Computed values

Compound; Space group; measured; Functional; Result
In3SeBr3; P2_1; -; r2SCAN+rVV10; V/N 34 Å3/atom
La2IrAs; I4_1/amd; -; r2SCAN+rVV10; calculated electronic band gap 0.4 eV
K3InAl4Te8; Cc; -; DFT-r2SCAN; calculated electronic band gap 2.1 eV
BaPt2Ge2; P4/nmm; -; DFT-r2SCAN; "flat-surface absorptance averaged over the solar spectrum 39 %; plasmonic figure of merit −ε′/ε″ at 633 nm 0.67; power reflection coefficient at 633 nm 62 %; visible light transmittance of a film 10 nm thick 38 %; reflectance difference between polarizations at 633 nm 11 points; ratio of the two largest principal plasma energies (smaller/larger) 1"
MgZnO2; P4/mmm; Mg0.5Zn0.5O (alloy): band gap 4.5 eV (film); DFT-HSE06; calculated electronic band gap 3.5 eV
Li2BeCl4; Pmn2_1; -; DFT-r2SCAN; "electronic dielectric constant 2.45; minimum optical phonon frequency at q = 0 56 cm-1; highest Γ-point phonon frequency including LO–TO splitting 597 cm-1"
elpasolite Rb2NaInF6; -; -; r2SCAN+rVV10; "density ρ 4.43 g cm⁻³; energy above the lowest-energy combination of other phases -59 meV per atom; cohesive energy 4.13 eV/atom"
BaSbClF6; R3m; -; DFT-HSE06; calculated direct gap Eg^dir 4.30 eV